HSE06 predicts that a (112̄0) slab of RbK₃Na₂As₂ [P3m1] (10.6 Å film) has a mean distance to the nearest neighbour of 3.155 Å, a distance between the film's outermost nuclei of 9.145 Å and a shortest distance between two atoms of 2.827 Å.
PET-OMAD-S (machine-learned potential) gives a (112̄0) slab of CaHSBr [P6₃mc] (8.7 Å film) a surface energy of 0.32 J/m2.
r2SCAN gives a Ta_Nb center in CaNb₂Ir₂ [I4/mmm] (1 in 10) a density of states within about 0.4 eV of the Fermi level of 0.491 states/eV per atom.
r2SCAN+D4 gives a (112̄0) slab of Li₂Ba₂PSb [P6̄m2] (4.7 Å film) an ionization energy of 2.75 eV.